First-principles data

[PBE] KAuSn2Sb (I4mm, #107): formation energy per atom = -0.28 eV/atom
[r²SCAN] Pa2V (P6/mmm, #191): density = 14.22 g/cm^3, energy relative to the most stable decomposition products = 112 meV atom⁻¹, cohesive energy = 5.70 eV/atom, density of states at the Fermi energy = 1.04 per eV per atom